{"formula": "titanium disilicide (TiSi2)", "sg": "Cmcm, orthorhombic", "case": "off-stoichiometric, +0.2 at.% Si", "xc": "r2SCAN + dilute-defect thermodynamics", "remark": "this method missed its lab check on diffusion in compounds; a lower path may exist", "Q_eff (E_f + E_m) for diffusion via Ti vacancies, ∥ a, 300 °C [eV]": 4.23, "effective activation energy for divacancy-mediated diffusion along the a axis at 300 °C (formation + migration) [eV]": 3.73, "apparent activation energy of a-axis diffusion by the Ti interstitial mechanism at 300 °C, including defect formation and migration [eV]": 8.11}